First-principles data

crystal  space group  functional  result
Cu2FeV3(PO4)6  P1  r²SCAN+U  phosphorus 3p occupation number per atom 1.0; P 3p-band center vs. E_F (occupied states) -7.02 eV; oxygen 2p occupation number per atom 5.0; O 2p-band center vs. E_F (occupied states) -4.83 eV
C10H8I2N2Pd  C2/c  r²SCAN+rVV10  nitrogen 2p occupation number per atom 3.4; occupied N 2p band center relative to the valence band maximum -5.61 eV; hydrogen 1s occupation number per atom 0.7; occupied H 1s band center relative to the valence band maximum -6.46 eV; palladium 4d occupation number per atom 8.9; occupied Pd 4d band center relative to the valence band maximum -1.95 eV
Ti5Al  Cmmm  DFT-r2SCAN  titanium 3d occupation number per atom 2.9; Ti 3d-band center vs. E_F (occupied states) -1.30 eV; aluminum 3p occupation number per atom 2.7; Al 3p-band center vs. E_F (occupied states) -2.45 eV
Na2CeP2  P-3m1  DFT-r2SCAN  cerium 5d occupation number per atom 2.2; cerium 4f occupation number per atom 1.0; occupied Ce 4f band center relative to the valence band maximum -0.38 eV; phosphorus 3p occupation number per atom 4.1; occupied P 3p band center relative to the valence band maximum -1.10 eV